Simulation summary

| Formula | Space group | Functional | Result |
|---|---|---|---|
| F2K | No. 5 | r²SCAN | electron mass parallel to the a-axis 42 mₑ |
| Cd2O4Pt | No. 55 | r²SCAN | electron effective mass along the b axis 0.28 mₑ; electron effective mass along the c axis 0.28 mₑ; electron mass parallel to the a-axis 0.31 mₑ |
| C36H24N6O8S4Zn2 | No. 2 | r²SCAN+rVV10 | m_e* at 4° from b 3.4 mₑ; electron m* at 5° relative to the a–b plane normal 20 mₑ |
| AlPS4 | No. 12 | r²SCAN+rVV10 | electron mass parallel to the a-axis 0.44 mₑ; electron effective mass along the b axis 0.53 mₑ; effective electron mass along c* 2.9 mₑ |
| Ac2ZnTiO6 | P4mm | r²SCAN | ab-plane effective electron mass 15 mₑ; electron effective mass along the c axis 1.3 mₑ |
| PdRb2S2 | No. 71 | r²SCAN+rVV10 | electron mass parallel to the a-axis 0.51 mₑ; electron effective mass along the b axis 0.91 mₑ; electron effective mass along the c axis 13 mₑ |
| C17H10FN3O2 | No. 2 | r²SCAN+rVV10 | electron mass parallel to the a-axis 3.2 mₑ; m_e* at 6° from b 42 mₑ |
| I4Zr | No. 15 | r²SCAN+rVV10 | conduction-band effective mass at 7° from [10−1] 1.5 mₑ; m_e* along [101] 2.7 mₑ; electron effective mass along the b axis 3.8 mₑ |
| C14H16N2OS | No. 4 | r²SCAN+rVV10 | electron effective mass along the b axis 8.2 mₑ |
| KAuNpS3 | Cmcm | r²SCAN+rVV10 | electron mass parallel to the a-axis 2.0 mₑ; electron effective mass along the c axis 6.7 mₑ |
| AcCeNa2Te4 | No. 10 | r²SCAN+rVV10 | electron effective mass along the b axis 12 mₑ; electron effective mass in a direction tilted 5 degrees from the c axis 35 mₑ |
| Cl2Ge3S2 | No. 12 | r²SCAN+rVV10 | electron effective mass along the b axis 0.24 mₑ; electron effective mass along the c axis 0.24 mₑ; effective electron mass along a* 0.69 mₑ |